DFT-r2SCAN predicts that the (001) face of tetragonal silicon dioxide (SiO2) (No. 136) (rutile structure, 16.0 Å slab, (1×1) surface unit cell, relaxed, cleaved across a 1.33 Å interplanar spacing, both faces terminated by Si and O) (remark: may depend on the slab's thickness; on a k-mesh that may miss the band edges) has a theoretical energy gap of the slab with surface states taken into account of 3.26 eV.
r2SCAN+rVV10 predicts that the (10-10) face of hexagonal boron nitride (BN) (No. 194) (layered hexagonal structure, 17.3 Å slab, cut between atomic planes 1.44 Å apart, with B and N outermost on both sides, reconstructed in a cell of 2.50 × 13.05 Å) (remark: the clean faces are a reconstruction, which may need heat to form; may depend on the slab's thickness; the slab may have begun to change phase, so it may depend on the thickness; on a k-mesh that may miss the band edges) has a theoretical energy gap of the slab with surface states taken into account of 4.21 eV.